We ran r²SCAN on an O atom (bonded to 2 In and 2 Ga; to 1 In, 2 Ga and 1 Zn without the defect; 3.91 Å from the defect) at interstitial H (charge +1; as a hydroxyl; nearest metals In at 2.3 Å, Zn at 2.4 Å, Zn at 2.4 Å, Ga at 2.7 Å and In at 2.8 Å) in amorphous InGaZnO₄ generated with a cooling rate of 3 K/ps (remark: such values missed their lab check; a learned potential made the glass; includes a lasting rearrangement of the glass) and found that its ¹⁷O C_Q is -4.63 MHz and its asymmetry η_Q of the quadrupole coupling tensor is 0.87. When the gas-phase dissociative electron attachment e⁻ + MoF(OH) → MoF + OH⁻ is calculated with ωB97M-V//ωB97X-D3(BJ) (remark: not checked against measurements), the E_th (thermochemical, 0 K) is 2.46 eV. When a surface Si atom (bonded to H, 2 Si and 4 Ti; level with the adsorbate-free surface's top heavy atom) beside reacted PH3 (split into PH2 (on Si and Ti) and H (on Si and Ti)) on clean C54 TiSi₂(001) surface (coverage 0.64 per nm²) is calculated with r2SCAN+rVV10 (remark: the thin slab distorts; the surface is metastable, as it has a lower form; other products may be lower), the Si-H bond distance is 1.64 Å, the shortest Si–Si bond is 2.53 Å, the longest Si–Si bond is 2.56 Å, the smallest bond length d(Si–Ti) is 2.61 Å and the distance from Si to its farthest bonded Ti neighbor is 2.95 Å. When a vacancy of As next to interstitial H in zinc-blende GaAs (F-43m) (charge +1, spin 1/2, about Cs symmetry, nucleus: As with 4 Ga at 2.45 Å, 6.22 Å from the atom with the most spin) is calculated with DD-PBE0 on HSE06 geometries (remark: this charge is never the stable one; rough, as it's sensitive to the k-mesh), the arsenic-75 quadrupolar coupling constant C_Q is 8.09 MHz. We ran transition-state theory on r2SCAN+rVV10 (no better than guessing on published processes) on the initial uptake of tetrakis(tert-butoxo)hafnium with no inhibitor on bare Cu(111) vs. hydroxylated m-ZrO₂(-111), σ(μ-OH) = 4.5 nm⁻² (precursor at 10 Pa) (remark: this method missed its lab check on sticking probabilities; first steps on ideal surfaces, not a film's selectivity; this approach missed its lab check on selectivity) and found that its log10(R_Cu(111)/R_ZrO₂) for uptake at 150 °C is 0.0 and its log10(R_Cu(111)/R_ZrO₂) for uptake at 250 °C is -1.0. When the reaction [C4H7O]* + Ru(EtCp)2 → EtCp* + [C4H7O]Ru(EtCp)* (Ru(EtCp)2 = bis(ethylcyclopentadienyl)ruthenium) at a full inhibitor layer of butanal (bound by butanal → C4H7O* + ½ H2; 5.9 per nm²), less one molecule per cell, on bare Mo(110) (1.54 nm² cell, gas at 10 Pa) is calculated with transition-state theory on optB88-vdW//r2SCAN+rVV10 (remark: not checked against measurements; from a constrained structure, not a true saddle; the final products' energy is unknown; with estimated vibrations), the log10 of the net turnover frequency in s⁻¹ at 150 °C, neglecting competing reactions is -63.1, the log10 of the net turnover frequency in s⁻¹ at 250 °C, neglecting competing reactions is -51.3 and the log10 of the net turnover frequency in s⁻¹ at 350 °C, neglecting competing reactions is -43.3. We ran r2SCAN+rVV10 on the reaction SiH3* → SiH2* + H* (decomposition of an adsorbed fragment; the group's H moves to a surface Si atom that is three or more bonds from its site, and its Si atom bonds to a surface Ge atom that is bonded to its site) at the two atoms of one dimer (Si-SiH3 and Ge-H) on clean Si(001)-(2×1) apart from the reaction site (2.36 nm² cell) (remark: not checked against measurements; a bare dimer is flat rather than buckled in some state) and found that its energy of reaction is 0.02 eV and its reaction energy for forming the product at the most favorable site found is -0.91 eV. When an interstitial Mo impurity in hydrogenated silicon nitride dielectric (amorphous SiN:H, [H] = 20 at.%) (charge +2, Fermi level at mid-gap, mean over cells' lowest sites) is calculated with r2SCAN+rVV10 on r2SCAN geometries (remark: not checked against measurements; the glass is a bond-switching model; the glass settled further in some cells), the solution energy relative to bulk Mo is 4.21 eV and the solution energy relative to an isolated Mo atom is -1.78 eV. We ran r2SCAN+rVV10 on rescaled r2SCAN geometries on Hᵢ migration in niobium trialuminide (I4/mmm, no. 139) (remark: not checked against measurements) and found that its diffusion barrier in the (001) plane without zero-point correction is 0.53 eV and its diffusion barrier in the (001) plane with r2SCAN zero-point correction is 0.54 eV. When SF₄ adsorbed on hydroxylated α-cristobalite SiO₂(101) with 4.9 single Si–OH groups per nm² (coverage 0.61 per nm², intact) is calculated with RPBE-D3//r2SCAN+rVV10 (remark: the same calculation in r2SCAN+rVV10 missed its lab check), the E_slab+ads − E_slab − E_ads,free is -0.36 eV. When o-Hf₀.₂₅Zr₀.₇₅O₂ (Pca2₁, polar) with 3.12% of O sites vacant and uncompensated (stress-free, one quasi-random Zr24Hf8O62 cell) is calculated with HSE06 (remark: not checked against measurements), the Hill-averaged bulk modulus is 205 GPa and the G_H is 109 GPa. We ran r2SCAN on r2SCAN+rVV10 geometries on a Sn atom (bonded to 4 N) of gaseous tetrakis(ethylmethylamido)tin (Sn(NEtMe)4) (isolated molecule) and found that its Q_Bader of Sn (ground state) is 2.10 e and its net Bader charge of the core-ionized tin atom, core-hole charge included is 2.31 e.